1. IrNiSi2 (Pmc21), (010) surface, 6.0 Å film: LDA WF 4.79 eV
2. Al4GaSb5 (11-20) surface (R3m), 8.8 Å film: PET-MAD-S 1.6+D3(BJ) (machine-learned potential) specific surface energy 0.77 J m-2
3. SSeW (Cm), 2D sheet, 2 layers: r2SCAN+D3(BJ) VBM depth below vacuum 5.22 eV
4. Au, (001) film, about 12 Å thick, with Ta for the outermost Au: PBE+SOC WF 4.76 eV
5. Ba3O12PbTi4 (I4mm): PBE+U (remark: doubtful) mh* (harmonic average over directions) 1.353 mₑ
6. Br5ClGeHg, 2D sheet: HSE06@PBE (remark: doubtful) electron affinity 5.07 eV
7. NbSi4W (100) surface (Cmmm), 6.8 Å film: PET-OMat-S (machine-learned potential) specific surface energy 1.94 J m-2
8. spinel magnesium orthogermanate, neutral Ge vacancy, 28-atom cell, from the pure elements: r²SCAN (remark: doubtful: the cell, or its vacuum, may be too small for this result) defect formation energy 12.80 eV
9. Ag2In3 (P-3m1): LDA average DOS within approximately ±0.2 eV of the Fermi level 0.394 states/eV per atom
10. SnSiC2 (P-4m2): BLYP calculated widest band gap in the vicinity of the Fermi level 1.340 eV, calculated E_LUMO − E_HOMO 1.340 eV
11. Hg6SSe2Te3 (P3m1): PBE0 calculated widest band gap in the vicinity of the Fermi level 0.564 eV, calculated E_LUMO − E_HOMO 0.564 eV
12. Cd2SSe (P3m1): AM05 volume 27.1 Å³ per atom